Task: estimate the r2SCAN result for SnSr₂Se₃F₂ (No. 62) (remark: without LO-TO splitting).
Answer: highest-frequency Γ mode without LO–TO splitting 341 cm^-1

Task: estimate the r2SCAN+rVV10 result for I-copper tungsten sulfide (No. 121) (remark: without LO-TO splitting).
Answer: highest-frequency Γ mode without LO–TO splitting 462 cm^-1